DFT results

When the isolated neutral H–Sc diatomic system (ΔE = E_pair − ΣE_atom, lowest electronic state identified) is calculated with scalar-relativistic PBE0 (remark: not checked against measurements), the potential energy of interaction with the atoms 0.05 Å apart is 4309.6 eV, the potential energy of interaction with the atoms 0.07 Å apart is 2754.6 eV, the potential energy of interaction with the atoms 0.1 Å apart is 1646.6 eV, the potential energy of interaction with the atoms 0.125 Å apart is 1167.6 eV, the potential energy of interaction with the atoms 0.15 Å apart is 872.4 eV and the potential energy of interaction with the atoms 0.2 Å apart is 540.8 eV.

When the isolated neutral S–Cd diatomic system (ΔE = E_pair − ΣE_atom, lowest electronic state identified) is calculated with scalar-relativistic MP2 (remark: not checked against measurements), the potential energy of interaction with the atoms 2 Å apart is -0.617 eV and the potential energy of interaction with the atoms 2.2 Å apart is -1.089 eV.

We ran scalar-relativistic PBE0 on the isolated neutral Sn–Ir diatomic system (ΔE = E_pair − ΣE_atom, lowest electronic state identified) (remark: not checked against measurements; lacks spin-orbit coupling, which matters here) and found that its potential energy of interaction with the atoms 1.1 Å apart is 193.7 eV, its potential energy of interaction with the atoms 1.2 Å apart is 124.8 eV, its potential energy of interaction with the atoms 1.3 Å apart is 80.54 eV, its potential energy of interaction with the atoms 1.4 Å apart is 51.01 eV, its potential energy of interaction with the atoms 1.5 Å apart is 31.65 eV and its potential energy of interaction with the atoms 1.6 Å apart is 18.98 eV.

When an isolated pair of neutral Li and Mo atoms (lowest electronic state found, relative to the separate atoms) is calculated with scalar-relativistic CCSD(T) (remark: not checked against measurements), the potential energy of interaction with the atoms 0.8 Å apart is 66.59 eV, the potential energy of interaction with the atoms 0.9 Å apart is 42.45 eV, the potential energy of interaction with the atoms 1 Å apart is 27.17 eV, the potential energy of interaction with the atoms 1.1 Å apart is 17.60 eV, the potential energy of interaction with the atoms 1.2 Å apart is 11.70 eV and the potential energy of interaction with the atoms 1.3 Å apart is 8.135 eV.